- beta-Ga2O3 (space group C2/m), F substitutional on O (F(O)), 1 × 10²⁰ defects per cm³ in charge state +1, on the three-coordinate oxygen site next to two octahedrally coordinated gallium atoms, excluding scattering by free carriers: PBEsol (partly with r2SCAN force constants) + T-matrix and Boltzmann transport (remark: the same calculation in r2SCAN missed its lab check on dopants that give free carriers; the defect's scattering is probably a little low; the longest shear waves are probably too slow) average phonon-defect scattering rate at 1 THz due to force-constant changes only 0.10 ns⁻¹
- pristine RuAl (110) facet, surface Al atom (bonded to 6 Ru and 4 Al, and to Cl and W of the adsorbate; level with the adsorbate-free surface's top heavy atom) beside reacted WOCl4 (split into Cl3OW (on Al and Ru) and Cl (on Al and Ru)), θ = 1.00 nm⁻²: RPBE ΔSCF on r2SCAN+rVV10 geometries (remark: its lab check passed, but had no case like this; other products may be lower) Al 2p3/2 CLS relative to the substrate component 0.74 eV
- reaction [BiF(H2O)7]²⁺ ⇌ [BiF(OH)(H2O)3]⁺ + 3 H2O + H⁺ in aqueous solution: r2SCAN-D4/SMD//B3LYP-D4 with no outer waters and a literature proton hydration energy (remark: the same calculation in ωB97M-V/SMD missed its lab check; the method's mean absolute error on like measurements is 4.0 log units) acid dissociation constant (pKa) at 25 °C -0.5
- cyclo[CH2CH2CH2CH2CH] adsorbed on Ni(111): rev-vdW-DF2 net Bader charge of the adsorbate -0.21 e, work function change upon adsorption at one adsorbate per 0.85 nm² -1.22 eV, maximum harmonic vibrational wavenumber of the adsorbate 2997 cm⁻¹
- aqueous Al(OH)2(H2O)-OAl(OH)2(H2O) + H2PO4⁻ reaction (Al–O cleavage, Al2O3 cluster model), 3 additional explicit water molecules, 1 M etchant, pathway in which the metal first binds the incoming group: LC-ωPBE-D3(BJ)/SMD//B3LYP-D4 (remark: this method missed its lab check; the metal has fewer neighbors than in many solids, so may react far more easily than its film; the metal may hold too few waters; ωB97M-V's barriers on metals are below measured ones; forms with a further bridge, which can be much lower, were left out) overall free-energy barrier ΔG‡ (25 °C, largest climb from the reactants or any earlier minimum) 40.7 kJ/mol, log10(k_Eyring/s⁻¹) per bond at 25 °C with 1 mol/L etchant 5.7
- otherwise hydrogen-terminated 4H-SiC(0001) surface with steps one bilayer high, reaction SiH3Cl(g) → SiH3* + Cl* (dissociative adsorption; SiH3 goes to the C atom and Cl to the Si atom) at an atom of a step's edge and the lower terrace's nearest (bare C and bare Si), 2.62 nm² simulation cell: r2SCAN+rVV10 (remark: not checked against measurements) precursor-state adsorption energy before reaction (negative = bound) -0.29 eV, reaction energy relative to the separated reactants -2.98 eV
- Zn and Nb co-doped wurtzite GaN (25% and 12.5% of cation sites, respectively), no applied stress, one quasirandom Ga30Zn12Nb6N48 supercell, single-domain homogeneous reversal by way of the h-BN-type structure: r2SCAN+rVV10 volume per cation site (TS) 22.93 Å3, c/a ratio at the transition state 1.402, computed bandgap (at the transition state) 1.32 eV
- monoclinic ZrO2, Li substitutional on Zr (Li(Zr)), overall spin moment 1 μB when the defect charge is 0, 0 μB when it is -1: r2SCAN meta-GGA (remark: the host also self-traps holes; from an extrapolated curve; such barriers missed their lab check, and real ones can be far lower) classical barrier for hole capture at charge state -1 (configuration-coordinate diagram) 0.02 eV, Marcus barrier for valence-band hole capture by the -1 charge state 0.04 eV
- polar orthorhombic (Pca21) Hf0.5Zr0.5O2 with Gd on 12.5% of the cation sites and compensating vacancies on 3.12% of the O sites, (001) film at -2% biaxial strain, one quasi-random Hf14Zr14Gd4O62 cell, single domain, axis 1 the long one and 3 along the polarization as counted from fluorite: DFT-LDA (remark: not checked against measurements) elastic stiffness C44 69 GPa, elastic stiffness C55 69 GPa, elastic stiffness C66 104 GPa
- Ni2Si (space group Pnma), randomly placed Si atoms on Ni sites, 12.0 per 100 lattice sites, or 18% of the Ni sites: DFT (PBEsol) (remark: many defects may have changed form on relaxing; a cell changed shape, which a film might not allow) ρ_calc 6.71 g/cm³, ΔV/V0 vs. the defect-free crystal with equal site count (uncertainty ≥ 0.5 percentage points) 4.8 %
- cyclo[CH2CHCHCHCHCH]* on Ir(111): optB88-vdW//rev-vdW-DF2 (remark: the same calculation in rev-vdW-DF2 missed its lab check) energy of formation from CH4(g) and H2(g) 4.18 eV
- Al2O3(0001) (α phase, clean surface), surface Al atom (bonded to 6 O, and to Si of the adsorbate; 1.2 Å below the adsorbate-free surface's top heavy atom) beside reacted SiBr4 (split into Br3Si (on Al and O) and Br (on Al)), θ = 0.73 nm⁻²: PBEsol ΔSCF on r2SCAN+rVV10 geometries (remark: its lab check passed, but had no case like this; other products may be lower) Al 2p3/2 CLS relative to the substrate component 0.46 eV
- O vacancy in the near-interface region of crystalline monoclinic HfO2(001) on amorphous SiO2, 3.5 Å from interface 2 in a-SiO2, coordinated by 2 Si: HSE06 hybrid DFT (remark: one site in one model; includes a wider rearrangement of the stack; this method missed its lab check) defect level (+2/0) measured from the valence band edge of monoclinic HfO2 2.00 eV, depth of the (+2/0) transition level below the m-HfO2 conduction-band edge 3.68 eV, +2/0 CTL referenced to the VBM of amorphous SiO2 2.61 eV, conduction band minimum of amorphous SiO2 minus the (+2/0) charge transition level 4.87 eV
- cubic diamond (C), B–Mg defect pair (B(C)–Mg(C)), charge-state-specific ground-state geometry: r2SCAN meta-GGA P_min (q = -1, EF at VBM), lowest principal value of the elastic dipole tensor Pij (P > 0 for expansion) 23.2 eV, P2 (principal elastic dipole components ordered P1 ≤ P2 ≤ P3, positive = expansive), q = -1, EF = E_VBM 36.7 eV, maximum eigenvalue of the elastic dipole tensor Pij for q = -1 and EF = E_VBM (positive = expansive) 36.7 eV
- rhombohedral BaTiO3, Ge substitutional on Ba (Ge(Ba)), chemical potentials referenced to the elemental phases: rev-vdW-DF2 with HSE06 band edges (remark: not checked against measurements) E_form (EF at midgap) 4.94 eV, equilibrium charge state for a mid-gap Fermi level 0.00 e
- a free-standing (100) film of 6 cation layers cut from polar orthorhombic (Pca21) Hf0.5Zr0.5O2, polar axis c, Hf and Zr in alternate planes, with 2 H2O taken up on each face per 26 Å² cell: r2SCAN+rVV10 (remark: the same calculation in HSE06 missed its lab check; sensitive to the arrangement of H; the k-mesh can miss a band edge) ionization energy from the bulk VBM at the positive polar surface 6.08 eV, bulk-referenced IP on the negative side of the polarization 6.00 eV
- bare (010) surface plane of NiSi (Pnma indexing, shortest cell edge along b), reaction RuO4 → RuO3* + O*, 1.13 nm² periodic slab model: r2SCAN+rVV10 (remark: a structure isn't fully relaxed; other bonds change too; the slab has a lower form) dTS(Ru–O) of the bond cleaved in the reaction 2.68 Å, lower bound on the magnitude of the imaginary vibrational frequency at the transition state 48 cm⁻¹, ZPE contribution to the energy of the transition state measured from the separated reactants 0.03 eV
- H segregant at the Al-terminated Mo(110)/α-Al2O3(0001) coincidence interface, one impurity atom per 0.77 nm², near-coincidence match of 11:4 surface cells, in-plane rotation 7.1°, misfit accommodated by straining Al2O3 2.4% and -3.9%: DFT (PBEsol) (remark: the same calculation in r2SCAN missed its lab check; an idealized interface, with no sites tried inside the Al2O3; the cell's two interfaces act on each other across the thin layer) Rice-Wang change in work of separation per solute atom, solute on the Mo fracture surface (negative if embrittling) -0.11 eV
- amorphous ternary oxide containing indium and zinc in a mole ratio of 1 to 1, O atom (bonded to 4 In at 2.14 to 2.24 Å), quenched sample no. 2, free of defects: r2SCAN with semicore states (remark: such values missed their lab check; a learned potential made the glass) nuclear quadrupole coupling constant C_Q of ¹⁷O -2.06 MHz
- reaction ScCl3(g) + SiHCl3(g) → Sc(SiCl3)Cl2(g) + HCl(g): collision-limit rate theory on CCSD(T)//ωB97X-D3(BJ) (remark: not checked against measurements; no saddle was found, and the real rate may be far lower; a second search found a slower path, over a saddle) decadic logarithm of an upper limit on the reaction rate constant in cm³ per molecule per second at 100 °C in the high-pressure limit -30.4, decadic logarithm of an upper limit on the reaction rate constant in cm³ per molecule per second at 200 °C in the high-pressure limit -26.1, decadic logarithm of an upper limit on the reaction rate constant in cm³ per molecule per second at 300 °C in the high-pressure limit -23.3, decadic logarithm of an upper limit on the reaction rate constant in cm³ per molecule per second at 400 °C in the high-pressure limit -21.3
- polar orthorhombic (Pca21) ZrO2 with Ni on 6.25% of the cation sites and compensating vacancies on 3.12% of the O sites, stress-free, one quasi-random Zr30Ni2O62 cell, uniform polarization reversal with oxygen crossing the cation planes, through Pbcm: r2SCAN meta-GGA (remark: the same calculation in r2SCAN+rVV10 missed its lab check; real films switch at far lower fields) intrinsic coercive field from the maximum slope of the switching path, forward 25.1 MV/cm, backward-switching intrinsic Ec, from the steepest gradient of the energy–polarization path 11.1 MV/cm
- La2C3 (space group I-43d), r2SCAN structure: HSE06 + Boltzmann transport with a constant mean free path (remark: the same calculation in r2SCAN missed its lab check) ordinary RH (295 K, B → 0) 3.57 ×10⁻¹⁰ m³/C
- gas-phase dissociative electron attachment e⁻ + SiH3(NEt2) → SiH3⁻ + NEt2: B2GP-PLYP-D3(BJ)//ωB97X-D3(BJ) (remark: not checked against measurements) Eth (thermochemical, 0 K) 2.50 eV
- Cl occupying the oxygen site in amorphous 1:2:1 In-Ga-Zn oxide, at an O site with original bond lengths of 1.93, 1.94 and 2.01 Å (Zn–O) and 2.02 Å (Ga–O): DD-PBE0 (remark: a learned potential made the glass; not checked against measurements; one site in one model) E_CBM - E(+1/-1) -0.75 eV
- Si dangling bond back-bonded to two Si atoms and one O atom near the interface of a Si(001)/SiO2/La-doped HfO2 stack, 0.5 Å into the Si from interface 1, the upper (001) face of Si against SiO2, total charge 0, reaction: Si• + H2 → Si-H + H: r2SCAN meta-GGA (remark: one path at one site in one model; the released atom ends up bonded, not free; may include a change elsewhere in the stack; only H's modes are counted; the same calculation in HSE06 missed its lab check) vibrational zero-point term in the forward activation barrier for ¹H -0.122 eV, ΔE_ZPE‡ (forward, D) -0.086 eV, ΔZPE of the reverse barrier with hydrogen -0.230 eV, change in reverse barrier height due to zero-point energy, D case -0.163 eV, ZPE correction to the reaction energy (H) 0.108 eV, zero-point energy correction to the reaction energy, with deuterium 0.077 eV
- interstitial O in a non-crystalline In-Ga-Zn mixed oxide (In:Ga:Zn = 2:1:3 by moles of metal), at a site where it rests at charge 0 as a peroxide ion, with O bonded to Zn at 1.90 Å, Zn at 2.05 Å, and O bonded to Zn at 2.08 Å, Zn at 2.12 Å, In at 2.14 Å: HSE06 (relaxed in HSE06) (remark: a learned potential made the glass; not checked against measurements, and a related check on crystals missed; one site in one model) effective correlation energy U -0.36 eV
- aqueous half-reaction [MoF2(OH)2(H2O)2] + H⁺ + e⁻ ⇌ [MoF2(OH)(H2O)3]: r2SCAN-D4/SMD//B3LYP-D4 with no outer waters (remark: the same calculation in ωB97M-V/SMD missed its lab check; the method's mean absolute error on like measurements is 0.26 V) E°_red (vs. SHE) -0.57 V
- Mn-doped polar orthorhombic HfO2 (Pca2₁) with Mn on 6.25% of cation sites and charge-compensating vacancies on 3.12% of O sites, zero stress, one Hf30Mn2O62 special quasirandom structure (SQS): r2SCAN+rVV10 (remark: not checked against measurements) average high-frequency dielectric constant ε∞ 4.70
- gaseous PdCp(NH2), name: amido(cyclopentadienyl)palladium: PBE0-D3(BJ)//ωB97X-D3(BJ) (remark: not checked against measurements) VIE 7.36 eV, adiabatic ionization potential 6.99 eV, EA (vertical) 0.90 eV, adiabatic electron affinity (anion optimises to a rearranged structure) 1.57 eV
- clean Ru(0001) surface, inhibitor layer of ethanethiol (bound by EtSH → C2H5S* + ½ H2), 1.57 nm² periodic slab model: rev-vdW-DF2//r2SCAN+rVV10 (remark: r2SCAN+rVV10 missed its lab check on layers' densities and losses) number of molecules per unit area at saturation (until sites run out or further molecules gain over 1.9 eV less than the first) 6.3 molecules per nm²
- cluster of 5 Ru atoms on α-cristobalite SiO2(101) with 4.9 surface F per nm²: r2SCAN+rVV10 (remark: this method missed its lab check; reactions weren't searched for, so a lower one may exist) energy of the surface-bond-breaking configuration relative to the lowest-energy intact configuration -0.62 eV
- amorphous In-Ga-Zn oxide (In:Ga:Zn = 5:1:6), O atom (bonded to 4 Zn; 3.05 Å from the defect) at an O vacancy holding one H (charge -1; as H on metal; the missing O was bonded to 2 In and 2 Zn; nearest metals Zn at 1.9 Å, In at 2.1 Å, In at 2.1 Å, Zn at 2.5 Å and In at 3.2 Å): LAK on r2SCAN geometries (remark: such values missed their lab check; a learned potential made the glass; it may ionize in a larger cell; metals trap two of the electrons, and in HSE06 such forms are almost never as stable as charge +1) nuclear quadrupole coupling constant C_Q of ¹⁷O -1.47 MHz